| compound | system | method | remark | stable charge with the Fermi level at the VBM of 4H-SiC [e] | stable charge with the Fermi level at the CBM of 4H-SiC [e] |
|---|---|---|---|---|---|
| V_C near the 4H-SiC/SiO2 interface, SiO2 on both polar faces | C-terminated (000-1) 4H-SiC/SiO2 interface 2, site 5.8 Å from it on the 4H-SiC side, bonded to 4 Si | hybrid DFT (HSE06) | one site in one model; shallow levels aren't counted | 2 | -2 |